DFT results

| formula | symmetry | theory | calculated bandgap [eV] |
|---|---|---|---|
| Mn-Fe-Pt-Ni compound MnFePt₂Ni₂ | #3 | DFT (r2SCAN) | 0.00 |